Simulation summary

With PBEsol, we obtain for ScTe in P63/mmc (+3% uniaxial strain along [11-20]) a density of states within about 0.2 eV of the Fermi level of 0.516 states/eV per atom, an energy relative to the unstrained cell of 3.678 meV/atom and a uniaxial stress, positive in tension of 1.690 GPa.

Calculations on Ti3VSi4 in Pmmm, #47 with optB86b-vdW yield a density of states within about 0.2 eV of the Fermi level of 0.651 states/eV per atom.